Crystal	System	Functional	Remark	Result
Al0.25Ga0.75N/SiO2 heterostructure formed on the polar surfaces of Al0.25Ga0.75N	Ga dangling bond (backed by three N) with added F (charge 0; 0.2 Å into the Al0.25Ga0.75N from the interface at the metal face (0001) of Al0.25Ga0.75N; nearest its centre are F at 1.0 Å, Ga at 1.0 Å and N at 2.0 Å) in a stack	PBEsol on HSE06 geometries	atoms' shifts narrowly missed their lab check; one small model of the interface	defect-induced initial-state O 1s CLS of a single atom at 2.9 Å from the centre of the defect -0.14 eV; defect-induced initial-state N 1s CLS of a single atom at 3.0 Å from the centre of the defect -0.37 eV; defect-induced initial-state O 1s CLS of a single atom at 3.3 Å from the centre of the defect -0.09 eV; defect-induced initial-state Ga 2p CLS of a single atom at 3.3 Å from the centre of the defect -0.06 eV; defect-induced initial-state Ga 2p CLS of a single atom at 3.4 Å from the centre of the defect 0.02 eV; defect-induced initial-state O 1s CLS of a single atom at 3.5 Å from the centre of the defect -0.15 eV
Si4O5N2/Si(001)	Si dangling bond (backed by two N and one O) with added Cl (charge 0; 2.3 Å into the amorphous Si4O5N2 from the interface; nearest its centre are Cl at 1.0 Å, Si at 1.0 Å and O at 2.0 Å) in a stack	PBEsol on HSE06 geometries	atoms' shifts narrowly missed their lab check; one small model of the interface	defect-induced initial-state O 1s CLS of a single atom at 3.7 Å from the centre of the defect -0.02 eV; defect-induced initial-state Si 2p CLS of a single atom at 3.7 Å from the centre of the defect 0.04 eV; defect-induced initial-state Si 2p CLS of a single atom at 3.8 Å from the centre of the defect 0.14 eV; defect-induced initial-state N 1s CLS of a single atom at 4.0 Å from the centre of the defect 0.08 eV; defect-induced initial-state N 1s CLS of a single atom at 4.3 Å from the centre of the defect 0.02 eV
monoclinic HfO2(010) between W(110) electrodes	N on O's site (1.5 Å outside the electrode's outer plane; nearest its centre are N at 0.0 Å, W at 2.1 Å and Hf at 2.1 Å) in a stack	PBEsol on r2SCAN geometries	atoms' shifts narrowly missed their lab check; one small model of the interface; atoms move off their sites	defect-induced initial-state O 1s CLS of a single atom at 3.5 Å from the centre of the defect 0.01 eV; defect-induced initial-state O 1s CLS of a single atom at 3.6 Å from the centre of the defect -0.08 eV; defect-induced initial-state O 1s CLS of a single atom at 3.7 Å from the centre of the defect -0.09 eV; defect-induced initial-state W 4f CLS of a single atom at 3.7 Å from the centre of the defect 0.02 eV; defect-induced W 4f core-level binding energy shift (initial-state approximation, single atom at 3.8 Å from the defect centre, lower-valued of 2 groups there) -0.46 eV; defect-induced initial-state W 4f binding-energy shift for one atom 3.8 Å from the defect center (higher-valued of 2 site types at that distance) -0.05 eV
amorphous Al2O3 on amorphous InGaZnO4	interstitial O (charge 0; 2.3 Å into the amorphous Al2O3 from the interface; nearest its centre are O at 0.0 Å, O at 1.5 Å and Al at 1.9 Å) in a stack	PBEsol on HSE06 geometries	atoms' shifts narrowly missed their lab check; one small model of the interface; includes a wider rearrangement of the stack; atoms move off their sites	defect-induced initial-state O 1s CLS of a single atom at 1.5 Å from the centre of the defect 2.85 eV; defect-induced initial-state Al 2p CLS of a single atom at 1.9 Å from the centre of the defect 0.74 eV; defect-induced initial-state Al 2p CLS of a single atom at 2.0 Å from the centre of the defect 0.51 eV; defect-induced initial-state In 3d CLS of a single atom at 2.6 Å from the centre of the defect 0.62 eV; defect-induced O 1s core-level binding energy shift (initial-state approximation, single atom at 2.7 Å from the defect centre, lower-valued of 2 groups there) 0.46 eV; defect-induced initial-state O 1s binding-energy shift for one atom 2.7 Å from the defect center (higher-valued of 2 site types at that distance) 0.53 eV
a-Al2O3/a-In3GaZn2O8 stack	O vacancy with added H (charge +3; 4.7 Å into the amorphous Al2O3 from the interface; nearest its centre are H at 0.0 Å, O at 1.0 Å and O at 2.1 Å) in a stack	PBEsol on HSE06 geometries	atoms' shifts narrowly missed their lab check; one small model of the interface; includes a wider rearrangement of the stack; atoms move off their sites; the passivant doesn't stay bonded at the defect	defect-induced initial-state O 1s CLS of a single atom at 1.0 Å from the centre of the defect 2.16 eV; defect-induced initial-state O 1s CLS of a single atom at 2.1 Å from the centre of the defect 1.17 eV; mean initial-state Al 2p core-level shift (CLS) in binding energy due to the defect for 2 atoms at 2.4 Å from its centre 0.64 eV; defect-induced O 1s core-level binding energy shift (initial-state approximation, single atom at 2.6 Å from the defect centre, lower-valued of 2 groups there) 0.26 eV; defect-induced initial-state O 1s binding-energy shift for one atom 2.6 Å from the defect center (higher-valued of 2 site types at that distance) 2.01 eV; defect-induced initial-state Al 2p CLS of a single atom at 2.6 Å from the centre of the defect 0.31 eV
a-HfO2/a-InGaZnO4 stack	O vacancy with added H (charge +3; 2.7 Å into the amorphous HfO2 from the interface; nearest its centre are H at 0.0 Å, O at 1.0 Å and O at 1.5 Å) in a stack	PBEsol on HSE06 geometries	atoms' shifts narrowly missed their lab check; one small model of the interface; includes a wider rearrangement of the stack; atoms move off their sites; the passivant doesn't stay bonded at the defect	defect-induced O 1s core-level binding energy shift (initial-state approximation, single atom at 3.3 Å from the defect centre, lower-valued of 2 groups there) -0.07 eV; defect-induced initial-state O 1s binding-energy shift for one atom 3.3 Å from the defect center (higher-valued of 2 site types at that distance) 0.30 eV; defect-induced initial-state O 1s CLS of a single atom at 3.4 Å from the centre of the defect 0.47 eV
amorphous Al2O3 on the (-201) surface of β-Ga2O3	O vacancy (charge +2; 2.6 Å into the amorphous Al2O3 from the interface; nearest its centre are Al at 1.7 Å, O at 1.8 Å and O at 2.0 Å) in a stack	PBEsol on HSE06 geometries	atoms' shifts narrowly missed their lab check; one small model of the interface; the glass has partly ordered; includes a wider rearrangement of the stack	defect-induced O 1s core-level binding energy shift (initial-state approximation, single atom at 2.7 Å from the defect centre, lower-valued of 2 groups there) 0.73 eV; defect-induced initial-state O 1s binding-energy shift for one atom 2.7 Å from the defect center (higher-valued of 2 site types at that distance) 0.96 eV; defect-induced initial-state O 1s CLS of a single atom at 2.9 Å from the centre of the defect 0.64 eV; defect-induced initial-state O 1s CLS of a single atom at 3.1 Å from the centre of the defect 0.60 eV; defect-induced initial-state O 1s CLS of a single atom at 3.2 Å from the centre of the defect 0.45 eV; defect-induced initial-state Al 2p CLS of a single atom at 3.2 Å from the centre of the defect 0.52 eV
amorphous HfO2 on amorphous SiO2	interstitial O (charge -2; 2.8 Å into the amorphous HfO2 from the interface; nearest its centre are O at 0.0 Å, Hf at 2.0 Å and Hf at 2.3 Å) in a stack	PBEsol on HSE06 geometries	atoms' shifts narrowly missed their lab check; one small model of the interface; includes a wider rearrangement of the stack; atoms move off their sites	change in O 1s binding energy on introducing the defect (initial-state model, single-atom value, 2nd highest among 3 kinds of site 3.3 Å from the defect centre) -0.58 eV; defect-induced initial-state O 1s binding-energy shift for one atom 3.3 Å from the defect center (highest value among 3 site types at that distance) -0.34 eV; defect-induced initial-state O 1s CLS of a single atom at 3.6 Å from the centre of the defect -0.54 eV
a-HfO2/ML-WSe2	interstitial H (charge +1; 6.7 Å into the amorphous HfO2 from the interface; nearest its centre are H at 0.0 Å, O at 1.0 Å and O at 1.7 Å) in a stack	PBEsol on HSE06+D3(BJ) geometries	atoms' shifts narrowly missed their lab check; one small model of the interface; includes a wider rearrangement of the stack	defect-induced initial-state O 1s CLS of a single atom at 1.0 Å from the centre of the defect 0.84 eV; defect-induced initial-state O 1s CLS of a single atom at 1.7 Å from the centre of the defect 0.44 eV; defect-induced initial-state Hf 4f CLS of a single atom at 2.6 Å from the centre of the defect 0.18 eV; defect-induced initial-state O 1s CLS of a single atom at 2.7 Å from the centre of the defect 0.31 eV; defect-induced Hf 4f core-level binding energy shift (initial-state approximation, single atom at 2.7 Å from the defect centre, lower-valued of 2 groups there) 0.18 eV; defect-induced initial-state Hf 4f binding-energy shift for one atom 2.7 Å from the defect center (higher-valued of 2 site types at that distance) 0.38 eV
amorphous HfO2 on amorphous InGa3Zn2O8	O vacancy with added N (charge +5; 0.3 Å into the amorphous HfO2 from the interface; nearest its centre are N at 0.0 Å, O at 1.2 Å and O at 1.3 Å) in a stack	PBEsol on HSE06 geometries	atoms' shifts narrowly missed their lab check; one small model of the interface; includes a wider rearrangement of the stack; atoms move off their sites	defect-induced initial-state O 1s CLS of a single atom at 1.2 Å from the centre of the defect 4.02 eV; defect-induced initial-state O 1s CLS of a single atom at 1.3 Å from the centre of the defect 3.35 eV; defect-induced initial-state Hf 4f CLS of a single atom at 2.3 Å from the centre of the defect 0.56 eV; defect-induced O 1s XPS binding energy shift in the initial-state approximation for an atom located 2.8 Å from the center of the defect, ranked 3rd of the 3 types there in descending order of value 0.12 eV; change in O 1s binding energy on introducing the defect (initial-state model, single-atom value, 2nd highest among 3 kinds of site 2.8 Å from the defect centre) 0.55 eV; defect-induced initial-state O 1s binding-energy shift for one atom 2.8 Å from the defect center (highest value among 3 site types at that distance) 0.88 eV
film of HfO2 on SiO2-covered Si(110)	O vacancy (charge 0; 4.8 Å into the amorphous HfO2 from the SiO2/HfO2 interface nearest the channel's upper face; nearest its centre are Hf at 1.9 Å, Hf at 2.1 Å and O at 2.5 Å) in a stack	PBEsol on HSE06 geometries	atoms' shifts narrowly missed their lab check; one small model of the interface	defect-induced initial-state O 1s CLS of a single atom at 3.5 Å from the centre of the defect -0.26 eV; defect-induced initial-state O 1s CLS of a single atom at 3.7 Å from the centre of the defect -0.09 eV
SiO2/Si(001)	regular Si-Si bond with added 2 F (charge 0; 1.1 Å into the amorphous SiO2 from the interface; nearest its centre are Si at 1.2 Å, F at 1.4 Å and O at 1.5 Å) in a stack	PBEsol on HSE06 geometries	atoms' shifts narrowly missed their lab check; one small model of the interface; atoms move off their sites	defect-induced initial-state O 1s CLS of a single atom at 3.3 Å from the centre of the defect -0.06 eV; defect-induced Si 2p core-level binding energy shift (initial-state approximation, single atom at 3.4 Å from the defect centre, lower-valued of 2 groups there) 0.01 eV; defect-induced initial-state Si 2p binding-energy shift for one atom 3.4 Å from the defect center (higher-valued of 2 site types at that distance) 0.08 eV; defect-induced initial-state O 1s CLS of a single atom at 3.6 Å from the centre of the defect 0.01 eV; defect-induced initial-state Si 2p CLS of a single atom at 3.6 Å from the centre of the defect 0.16 eV; defect-induced initial-state O 1s CLS of a single atom at 3.7 Å from the centre of the defect 0.06 eV
amorphous Al2O3 on bixbyite In2O3(001)	O vacancy (charge +2; 1.9 Å into the amorphous Al2O3 from the interface; nearest its centre are O at 1.9 Å, Al at 1.9 Å and O at 2.1 Å) in a stack	PBEsol on HSE06 geometries	atoms' shifts narrowly missed their lab check; one small model of the interface; includes a wider rearrangement of the stack	defect-induced initial-state O 1s CLS of a single atom at 1.9 Å from the centre of the defect 0.93 eV; defect-induced initial-state Al 2p CLS of a single atom at 1.9 Å from the centre of the defect 0.49 eV; defect-induced initial-state O 1s CLS of a single atom at 2.1 Å from the centre of the defect 0.59 eV; defect-induced initial-state Al 2p CLS of a single atom at 2.5 Å from the centre of the defect 0.52 eV; defect-induced O 1s core-level binding energy shift (initial-state approximation, single atom at 2.7 Å from the defect centre, lower-valued of 2 groups there) 0.20 eV; defect-induced initial-state O 1s binding-energy shift for one atom 2.7 Å from the defect center (higher-valued of 2 site types at that distance) 0.67 eV
overlayer of Al2O3 on (001)-oriented InP terminated by indium atoms	In dangling bond (backed by two P and one O) (charge 0; spin moment 1 μB; 0.4 Å into the InP from the interface; nearest its centre are In at 0.0 Å, O at 2.2 Å and P at 2.6 Å) in a stack	PBEsol on HSE06 geometries	atoms' shifts narrowly missed their lab check; one small model of the interface	defect-induced initial-state O 1s CLS of a single atom at 3.8 Å from the centre of the defect 0.08 eV; defect-induced initial-state In 3d CLS of a single atom at 3.9 Å from the centre of the defect -0.06 eV; mean initial-state O 1s core-level shift (CLS) in binding energy due to the defect for 2 atoms at 4.0 Å from its centre 0.01 eV; defect-induced initial-state Al 2p CLS of a single atom at 4.1 Å from the centre of the defect 0.04 eV; mean initial-state In 3d core-level shift (CLS) in binding energy due to the defect for 2 atoms at 4.2 Å from its centre 0.00 eV; mean initial-state In 3d core-level shift (CLS) in binding energy due to the defect for 3 atoms at 4.3 Å from its centre 0.00 eV
Al2O3/cation-terminated In0.5Ga0.5As(001)	Ga dangling bond (backed by two As and one O) with Si in place of the Ga (charge +1; spin moment 1 μB; 0.5 Å into the In0.5Ga0.5As from the interface; nearest its centre are Si at 0.0 Å, O at 1.6 Å and As at 2.4 Å) in a stack	PBEsol on HSE06 geometries	atoms' shifts narrowly missed their lab check; one small model of the interface; the alloy is an ordered stand-in; the defect has rebonded away from its first site	defect-induced initial-state O 1s CLS of a single atom at 1.6 Å from the centre of the defect 0.93 eV; defect-induced initial-state As 3d CLS of a single atom at 2.4 Å from the centre of the defect 0.47 eV; defect-induced initial-state As 3d CLS of a single atom at 2.5 Å from the centre of the defect 0.52 eV; defect-induced initial-state Al 2p CLS of a single atom at 3.1 Å from the centre of the defect 0.49 eV; defect-induced initial-state O 1s CLS of a single atom at 3.5 Å from the centre of the defect 0.25 eV; defect-induced initial-state In 3d CLS of a single atom at 3.8 Å from the centre of the defect 0.46 eV
SiO2 layer on the 4H-SiC(11-20) surface	O vacancy (charge 0; 2.0 Å into the amorphous SiO2 from the interface; nearest its centre are Si at 1.4 Å, Si at 1.6 Å and O at 2.1 Å) in a stack	PBEsol on HSE06 geometries	atoms' shifts narrowly missed their lab check; one small model of the interface	defect-induced initial-state O 1s CLS of a single atom at 2.8 Å from the centre of the defect -0.07 eV; defect-induced initial-state C 1s CLS of a single atom at 2.8 Å from the centre of the defect -0.15 eV; defect-induced initial-state Si 2p CLS of a single atom at 3.3 Å from the centre of the defect -0.05 eV; defect-induced initial-state Si 2p CLS of a single atom at 3.4 Å from the centre of the defect 0.03 eV; defect-induced initial-state O 1s CLS of a single atom at 3.5 Å from the centre of the defect 0.01 eV; defect-induced initial-state Si 2p CLS of a single atom at 3.7 Å from the centre of the defect -0.03 eV
a-SiO2/a-InGaZnO4 stack (model 2)	O vacancy (charge 0; 5.7 Å into the amorphous SiO2 from the interface; nearest its centre are Si at 1.2 Å, Si at 1.4 Å and O at 2.2 Å) in a stack	PBEsol on HSE06 geometries	atoms' shifts narrowly missed their lab check; one small model of the interface	defect-induced initial-state O 1s binding-energy shift for one atom 2.5 Å from the defect center (higher-valued of 2 site types at that distance) 0.04 eV; defect-induced initial-state O 1s CLS of a single atom at 2.6 Å from the centre of the defect 0.00 eV; defect-induced initial-state O 1s CLS of a single atom at 3.1 Å from the centre of the defect 0.04 eV; defect-induced initial-state Si 2p CLS of a single atom at 3.2 Å from the centre of the defect 0.06 eV; mean initial-state Si 2p core-level shift (CLS) in binding energy due to the defect for 2 atoms at 3.4 Å from its centre 0.01 eV; defect-induced initial-state O 1s CLS of a single atom at 3.5 Å from the centre of the defect 0.00 eV
a-HfO2/a-In3GaZn2O8 stack	O vacancy (charge 0; 0.7 Å into the amorphous In3GaZn2O8 from the interface; nearest its centre are In at 1.6 Å, In at 2.2 Å and In at 2.4 Å) in a stack	PBEsol on HSE06 geometries	atoms' shifts narrowly missed their lab check; one small model of the interface	defect-induced initial-state O 1s CLS of a single atom at 3.5 Å from the centre of the defect -0.14 eV; defect-induced initial-state O 1s CLS of a single atom at 3.6 Å from the centre of the defect -0.42 eV; defect-induced initial-state Zn 2p CLS of a single atom at 3.6 Å from the centre of the defect 0.08 eV; defect-induced initial-state Hf 4f CLS of a single atom at 3.6 Å from the centre of the defect 0.01 eV
a-HfO2/a-In2O3 stack	O vacancy with added N (charge +5; 0.4 Å into the amorphous In2O3 from the interface; nearest its centre are N at 0.0 Å, O at 1.2 Å and O at 1.3 Å) in a stack	PBEsol on HSE06 geometries	atoms' shifts narrowly missed their lab check; one small model of the interface; includes a wider rearrangement of the stack; an unsure alignment; atoms move off their sites; the passivant doesn't stay bonded at the defect; a lower structure may be missing	defect-induced initial-state O 1s CLS of a single atom at 1.2 Å from the centre of the defect 3.74 eV; defect-induced initial-state O 1s CLS of a single atom at 1.3 Å from the centre of the defect 3.44 eV; defect-induced initial-state O 1s CLS of a single atom at 2.8 Å from the centre of the defect 0.50 eV; defect-induced initial-state In 3d CLS of a single atom at 2.9 Å from the centre of the defect 0.44 eV; defect-induced initial-state O 1s CLS of a single atom at 2.9 Å from the centre of the defect 0.53 eV; defect-induced initial-state O 1s CLS of a single atom at 3.0 Å from the centre of the defect 0.37 eV
Si0.75Ge0.25(001) channel strained to Si with HfO2/SiO2 as gate dielectric	Si dangling bond (backed by two Ge and one O) with added CH3 (charge 0; 1.1 Å into the amorphous SiO2 from the Si0.75Ge0.25/SiO2 interface at the channel's lower face; nearest its centre are C at 0.1 Å, H at 1.1 Å and H at 1.2 Å) in a stack	PBEsol on HSE06 geometries	atoms' shifts narrowly missed their lab check; one small model of the interface; the alloy is an ordered stand-in	defect-induced initial-state O 1s CLS of a single atom at 4.2 Å from the centre of the defect 0.02 eV; defect-induced initial-state Si 2p CLS of a single atom at 4.2 Å from the centre of the defect -0.06 eV; defect-induced initial-state O 1s CLS of a single atom at 4.3 Å from the centre of the defect 0.03 eV; defect-induced initial-state O 1s CLS of a single atom at 4.4 Å from the centre of the defect 0.01 eV; mean initial-state Si 2p core-level shift (CLS) in binding energy due to the defect for 2 atoms at 4.4 Å from its centre 0.01 eV; defect-induced initial-state Hf 4f CLS of a single atom at 4.4 Å from the centre of the defect 0.03 eV
a-Al2O3/a-SiO2 stack	O vacancy with added 2 H (charge 0; 1.3 Å into the amorphous Al2O3 from the interface; nearest its centre are H at 0.8 Å, H at 1.2 Å and Al at 1.5 Å) in a stack	PBEsol on HSE06 geometries	atoms' shifts narrowly missed their lab check; one small model of the interface	defect-induced initial-state O 1s binding-energy shift for one atom 3.2 Å from the defect center (higher-valued of 2 site types at that distance) 0.03 eV; defect-induced initial-state O 1s CLS of a single atom at 3.4 Å from the centre of the defect 0.19 eV; defect-induced O 1s core-level binding energy shift (initial-state approximation, single atom at 3.5 Å from the defect centre, lower-valued of 2 groups there) 0.00 eV; defect-induced initial-state O 1s binding-energy shift for one atom 3.5 Å from the defect center (higher-valued of 2 site types at that distance) 0.07 eV; defect-induced initial-state O 1s CLS of a single atom at 3.6 Å from the centre of the defect -0.55 eV; defect-induced initial-state Al 2p CLS of a single atom at 3.8 Å from the centre of the defect -0.26 eV
orthorhombic Hf0.5Zr0.5O2(100) on amorphous SiO2	O vacancy with 2 Al in place of Hf and Zr beside it (charge 0; 1.1 Å into the orthorhombic Hf0.5Zr0.5O2 from the interface; nearest its centre are O at 1.7 Å, Al at 2.1 Å and O at 2.1 Å) in a stack	PBEsol on HSE06 geometries	atoms' shifts narrowly missed their lab check; one small model of the interface; the alloy is an ordered stand-in	defect-induced initial-state O 1s CLS of a single atom at 3.7 Å from the centre of the defect -0.57 eV; defect-induced initial-state Si 2p CLS of a single atom at 3.7 Å from the centre of the defect 0.04 eV; defect-induced initial-state O 1s CLS of a single atom at 3.8 Å from the centre of the defect -0.24 eV; defect-induced initial-state O 1s CLS of a single atom at 4.4 Å from the centre of the defect -0.32 eV; defect-induced initial-state Si 2p CLS of a single atom at 4.6 Å from the centre of the defect 0.06 eV; defect-induced initial-state Zr 3d CLS of a single atom at 5.3 Å from the centre of the defect -0.43 eV